First-principles data

1. silicon carbide (P6₃mc), 3SSF(5,3) stacking fault on the (0001) basal plane, 4H polytype, Zhdanov numbers counted towards the Si face: LDA on r²SCAN geometries step in an electron's potential energy across the fault (going towards the cation face) -0.250 eV
2. gallium arsenide (F4̄3m), four-layer hexagonal inclusion on (111), both faces together: PBEsol on r²SCAN geometries step in an electron's potential energy across the fault (going towards the cation face) -0.005 eV
3. cadmium telluride (F4̄3m), (111) ISF: PBEsol on r²SCAN geometries step in an electron's potential energy across the fault (going towards the cation face) 0.009 eV
4. cadmium sulfide (P6₃mc), deformation-type intrinsic stacking fault (I2) on (0001), under 2% tensile biaxial strain in the plane: LDA on r²SCAN geometries step in an electron's potential energy across the fault (going towards the cation face) -0.105 eV